Calculated properties

r²SCAN on HSE06 geometries run on AlN (aluminum nitride), germanium–vacancy complex (Ge_Al–V_N), charge +1, spin 1/2, about Cs symmetry, nucleus: Al with 3 N at 1.86 to 1.87 Å, 3.14 Å from the atom with the most spin (remark: the isotropic part lacks core polarization) finished: isotropic component of the aluminum-27 hyperfine interaction = 77.4 MHz, ²⁷Al anisotropic hyperfine constant b (A∥ = a + 2b) = 8.86 MHz
PBEsol on HSE06 geometries run on α-aluminium oxide, germanium–hafnium complex (Ge_Al–Hf_Al), charge +1, spin 1/2, about C3 symmetry, nucleus: Al with 6 O at 1.81 to 2.03 Å, 3.77 Å from the atom with the most spin, mean of 3 alike (remark: this charge is never the stable one; the isotropic part lacks core polarization) finished: isotropic component of the aluminum-27 hyperfine interaction = 9.57 MHz, ²⁷Al anisotropic hyperfine constant b (A∥ = a + 2b) = 0.91 MHz